Cr2B [Pnma] was studied in r2SCAN, where its absorption of a small sphere in water (400 to 700 nm) equals 9.5 μm²/μm³ and its absorption of a small sphere in water (700 to 1350 nm) equals 4.3 μm²/μm³.
Within r2SCAN, Tm2Au [Pnma] is found to have an absorption of a small sphere in water (400 to 700 nm) of 21 μm²/μm³ and an absorption of a small sphere in water (700 to 1350 nm) of 5.9 μm²/μm³.
Within r2SCAN+rVV10, tetragonal ReOBr4 [I4/m] is found to have an absorption of a small sphere in water (400 to 700 nm) of 26 μm²/μm³ and an absorption of a small sphere in water (700 to 1350 nm) of 5.9 μm²/μm³.
Within r2SCAN, hexagonal HfTaPd6 [P63/mmc] is found to have an absorption of a small sphere in water (400 to 700 nm) of 7.3 μm²/μm³ and an absorption of a small sphere in water (700 to 1350 nm) of 2.5 μm²/μm³.
Ca2Ni3IrSb4 [P-4m2] was studied in r2SCAN, where its absorption of a small sphere in water (400 to 700 nm) equals 22 μm²/μm³ and its absorption of a small sphere in water (700 to 1350 nm) equals 7.2 μm²/μm³.
Within r2SCAN, cubic Nb3Zn3N [Fd-3m] is found to have an absorption of a small sphere in water (400 to 700 nm) of 13 μm²/μm³ and an absorption of a small sphere in water (700 to 1350 nm) of 4.9 μm²/μm³.
Within r2SCAN, rhombohedral Pr2Fe17 is found to have an absorption of a small sphere in water (400 to 700 nm) of 14 μm²/μm³ and an absorption of a small sphere in water (700 to 1350 nm) of 5.4 μm²/μm³.
tetragonal LaOs4B4 [P42/n] was studied in r2SCAN, where its absorption of a small sphere in water (400 to 700 nm) equals 8.1 μm²/μm³ and its absorption of a small sphere in water (700 to 1350 nm) equals 3.3 μm²/μm³.
orthorhombic Nb3AuN [Cmcm] was studied in r2SCAN, where its absorption of a small sphere in water (400 to 700 nm) equals 12 μm²/μm³ and its absorption of a small sphere in water (700 to 1350 nm) equals 4.0 μm²/μm³.
hexagonal Ta4GaC2S [P-6m2] was studied in r2SCAN, where its absorption of a small sphere in water (400 to 700 nm) equals 17 μm²/μm³ and its absorption of a small sphere in water (700 to 1350 nm) equals 4.3 μm²/μm³.
Within r2SCAN, tetragonal Fe2IrPd [P4/mmm] is found to have an absorption of a small sphere in water (400 to 700 nm) of 8.6 μm²/μm³ and an absorption of a small sphere in water (700 to 1350 nm) of 2.8 μm²/μm³.
Within r2SCAN+rVV10, Ba3SnN [P63/mmc] is found to have an absorption of a small sphere in water (400 to 700 nm) of 15 μm²/μm³ and an absorption of a small sphere in water (700 to 1350 nm) of 9.4 μm²/μm³.
monoclinic Ba2Ru2Ge2C [C2/m] was studied in r2SCAN, where its absorption of a small sphere in water (400 to 700 nm) equals 15 μm²/μm³ and its absorption of a small sphere in water (700 to 1350 nm) equals 8.5 μm²/μm³.
hexagonal MgNi3Si2 [P6/mmm] was studied in r2SCAN, where its absorption of a small sphere in water (400 to 700 nm) equals 19 μm²/μm³ and its absorption of a small sphere in water (700 to 1350 nm) equals 5.0 μm²/μm³.
monoclinic Y5ZrAs6 [C2/m] was studied in r2SCAN, where its absorption of a small sphere in water (400 to 700 nm) equals 12 μm²/μm³ and its absorption of a small sphere in water (700 to 1350 nm) equals 4.7 μm²/μm³.
monoclinic ZrTi5N4 [C2/m] was studied in r2SCAN, where its absorption of a small sphere in water (400 to 700 nm) equals 18 μm²/μm³ and its absorption of a small sphere in water (700 to 1350 nm) equals 4.8 μm²/μm³.
tetragonal Ba2PdIn7 [P-4m2] was studied in r2SCAN, where its absorption of a small sphere in water (400 to 700 nm) equals 16 μm²/μm³ and its absorption of a small sphere in water (700 to 1350 nm) equals 5.6 μm²/μm³.
Within r2SCAN, Hf3Ir2Si3 [Cmcm] is found to have an absorption of a small sphere in water (400 to 700 nm) of 11 μm²/μm³ and an absorption of a small sphere in water (700 to 1350 nm) of 5.8 μm²/μm³.
orthorhombic Sc6IrAg5 [Cmmm] was studied in r2SCAN, where its absorption of a small sphere in water (400 to 700 nm) equals 25 μm²/μm³ and its absorption of a small sphere in water (700 to 1350 nm) equals 9.2 μm²/μm³.
orthorhombic Ba3Pd3Zn [Cmcm] was studied in r2SCAN, where its absorption of a small sphere in water (400 to 700 nm) equals 23 μm²/μm³ and its absorption of a small sphere in water (700 to 1350 nm) equals 8.2 μm²/μm³.
tetragonal CaTa2Al4 [I4/mmm] was studied in r2SCAN, where its absorption of a small sphere in water (400 to 700 nm) equals 16 μm²/μm³ and its absorption of a small sphere in water (700 to 1350 nm) equals 6.3 μm²/μm³.
Sr4TlSb3O [I4/mcm] was studied in r2SCAN+rVV10, where its absorption of a small sphere in water (400 to 700 nm) equals 13 μm²/μm³ and its absorption of a small sphere in water (700 to 1350 nm) equals 3.4 μm²/μm³.
Within r2SCAN, tetragonal NbNi3Al2 [P4/mmm] is found to have an absorption of a small sphere in water (400 to 700 nm) of 17 μm²/μm³ and an absorption of a small sphere in water (700 to 1350 nm) of 6.9 μm²/μm³.
hexagonal CrNi7 [P-6m2] was studied in r2SCAN, where its absorption of a small sphere in water (400 to 700 nm) equals 15 μm²/μm³ and its absorption of a small sphere in water (700 to 1350 nm) equals 3.2 μm²/μm³.
tetragonal ScMgPd [I4mm] was studied in r2SCAN, where its absorption of a small sphere in water (400 to 700 nm) equals 23 μm²/μm³ and its absorption of a small sphere in water (700 to 1350 nm) equals 5.9 μm²/μm³.
Within r2SCAN, LaSnGe [Cmcm] is found to have an absorption of a small sphere in water (400 to 700 nm) of 18 μm²/μm³ and an absorption of a small sphere in water (700 to 1350 nm) of 4.2 μm²/μm³.
orthorhombic Mg5TiZn6 [Cmmm] was studied in r2SCAN, where its absorption of a small sphere in water (400 to 700 nm) equals 10 μm²/μm³ and its absorption of a small sphere in water (700 to 1350 nm) equals 3.5 μm²/μm³.
Ni3RuB2 [C2/m] was studied in r2SCAN, where its absorption of a small sphere in water (400 to 700 nm) equals 17 μm²/μm³ and its absorption of a small sphere in water (700 to 1350 nm) equals 4.1 μm²/μm³.
cubic Ra4Au [Pm-3m] was studied in r2SCAN, where its absorption of a small sphere in water (400 to 700 nm) equals 49 μm²/μm³ and its absorption of a small sphere in water (700 to 1350 nm) equals 7.6 μm²/μm³.
Within r2SCAN, cubic CaLaAuGa [F-43m] is found to have an absorption of a small sphere in water (400 to 700 nm) of 28 μm²/μm³ and an absorption of a small sphere in water (700 to 1350 nm) of 6.8 μm²/μm³.
monoclinic Ba2Ag6InAl [C2/m] was studied in r2SCAN, where its absorption of a small sphere in water (400 to 700 nm) equals 33 μm²/μm³ and its absorption of a small sphere in water (700 to 1350 nm) equals 5.6 μm²/μm³.
tetragonal Ba2Ga4SnGe3 [P-4m2] was studied in r2SCAN, where its absorption of a small sphere in water (400 to 700 nm) equals 11 μm²/μm³ and its absorption of a small sphere in water (700 to 1350 nm) equals 4.6 μm²/μm³.